First-principles data

Formula, Space group, System, Theory, Remark, Calculated band gap [eV], expt.
RuCs2O2Cl4, I4/mmm, -, DFT-PBEsol, -, 1.34, -
InSbSe3, P3m1, "sheet, 3 layers", HSE06+D3, -, 0.39, "bulk InSbSe3 (α, orthorhombic): band gap = 1.1 eV"
lanthanum copper oxide LaCuO3, Pbcm, "(010) facet, 12.6 Å thick film", r2SCAN+D3(BJ), -, 0.87, -
TaHfS3Se, Pm, "two-dimensional structure, 1-layer", HSEsol, -, 0.00, -
ordered Zn0.6Cd0.4S0.8Se0.2, P1, -, WC, -, 1.48, -
ordered RbAuSe0.5Te0.5, Amm2, "(010) facet, 14.0 Å thick film", DFT-HSE06, "doubtful: the cells may differ in a second way, such as a distortion that only some of them made, so their differences needn't come from the stated change", 2.57, -
TiHf2S3Se3, R3, -, r2SCAN+D3(BJ), -, 0.51, -
cesium hexafluoroplatinate(IV), P-3m1, "(11-20) facet, 6.2 Å thick film", HSE03, -, 4.57, -